keutschite (Cu₂AgAsS₄)
functional: DFT (r2SCAN)
lattice thermal conductivity along the a axis at 300 K from the Boltzmann transport equation with r2SCAN: 1.34 W/(m·K)
κ_lat,b (300 K, BTE, r2SCAN): 1.34 W/(m·K)
lattice thermal conductivity κ_L in the c direction at 300 K from the phonon BTE with the r2SCAN functional: 1.06 W/(m·K)
phonon mean-free-path at a normalised accumulated thermal conductivity of 0.5 at 300 K (Peierls–Boltzmann equation, r²SCAN): 18.0 nm
isotope-pure κ_ph at T = 300 K, averaged over directions (BTE, r2SCAN): 1.25 W/(m·K)
four-phonon (4ph) share of scattering among the phonons responsible for heat transport at 300 K from the Peierls–Boltzmann equation in r2SCAN: 26.3 %